We ran DFT-HSE06 on an atomically thin sheet of ZrSn2Se6 and found that its theoretical widest gap near the Fermi level is 1.091 eV and its theoretical gap between filled and empty levels is 1.091 eV. We ran HISS on sulfur incorporated on the selenium sublattice (3-fold site) in a sheet of Bi2Sb2Se3Te3 (1 in 6) and found that its theoretical widest gap near the Fermi level is 0.995 eV and its theoretical gap between filled and empty levels is 0.995 eV. When a neutral Au-on-Na antisite in NaAu3ZrTe4 (P-43m) (36-atom cell) is calculated with DFT-HSE06, the theoretical widest gap near the Fermi level is 1.271 eV and the theoretical gap between filled and empty levels is 1.271 eV. When neutral fluorine at an interstitial site in LiInRh4O8 (F-43m) (28-atom cell) is calculated with DFT-HSE06 (remark: doubtful: a missing or small moment may come from starting with too little spin, or none), the theoretical widest gap near the Fermi level is 1.977 eV and the theoretical gap between filled and empty levels is 0.000 eV. We ran DD-PBE0 on cadmium incorporated on the copper sublattice in BaCu2O2 (I41/amd) (1 in 12) and found that its theoretical widest gap near the Fermi level is 1.243 eV, its theoretical gap between filled and empty levels is 1.010 eV, its net spin moment of the cell is 1 μB and its largest spin moment on one atom is 0.134 μB. We ran DFT-PBEsol on tin incorporated on the indium sublattice in Y2ScInN4 (C2/m) (1 in 4) and found that its theoretical widest gap near the Fermi level is 0.865 eV and its theoretical gap between filled and empty levels is 0.000 eV. We ran N12-SX on gold incorporated on the zinc sublattice in RbLiZnO2 (C2/m) (1 in 6) and found that its theoretical widest gap near the Fermi level is 1.984 eV, its theoretical gap between filled and empty levels is 1.605 eV, its net spin moment of the cell is 1 μB and its largest spin moment on one atom is 0.345 μB. We ran mBEEF on Al2SnWO8 (Cm) and found that its theoretical widest gap near the Fermi level is 2.346 eV and its theoretical gap between filled and empty levels is 2.346 eV. We ran DFT-HSE06 on silicon incorporated on the gallium sublattice in In3GaAl4P8 (P3m1) (1 in 4) (remark: doubtful) and found that its theoretical widest gap near the Fermi level is 0.885 eV, its net spin moment of the cell is 0.500 μB and its largest spin moment on one atom is 0.028 μB. When a neutral rubidium-site vacancy in RbMg4Sb3 (R-3m) (32-atom cell) is calculated with DFT-HSE06, the theoretical widest gap near the Fermi level is 1.110 eV and the theoretical gap between filled and empty levels is 0.000 eV. When boron incorporated on the silicon sublattice in Mg2SiO4 (magnesium orthosilicate) (P-3m1) (1 in 6) is calculated with r²SCAN+rVV10, the theoretical widest gap near the Fermi level is 5.110 eV and the theoretical gap between filled and empty levels is 0.531 eV. Experiment gives undoped Mg2SiO4 (forsterite, Pnma) a band gap of 7.8 eV. When WAlO4 (C2/m) is calculated with TPSS, the theoretical widest gap near the Fermi level is 1.157 eV and the theoretical gap between filled and empty levels is 1.157 eV.